the first intermediate in the aqueous cleavage of the W-O bond of WO2(OH)-OWO2OH (a cluster model of WO3) by HF2⁻, 2 further explicit waters, etchant at 1 mol/L, a path on which the metal first binds the new group; at this point: with the bond whole and a new group other than water on the metal by ωB97M-V/SMD//B3LYP-D4 -> W-O Wiberg bond order (bond to the leaving group) 0.71, intrinsic atomic orbital charge on the central W 2.10 e, intrinsic atomic orbital charge on the leaving O -0.83 e, W-F Wiberg bond order (new bond) 0.59
second transition structure along the aqueous reaction pathway for F⁻-mediated W–O scission in WO3 modeled as a WO2(OH)-OWO2OH cluster, 4 further explicit waters, etchant at 1 mol/L, a path on which the metal first binds the new group; at this point: H transfer by ωB97M-V/SMD//B3LYP-D4 -> W-O Wiberg bond order (bond to the leaving group) 0.26, intrinsic atomic orbital charge on the central W 2.10 e, intrinsic atomic orbital charge on the leaving O -0.86 e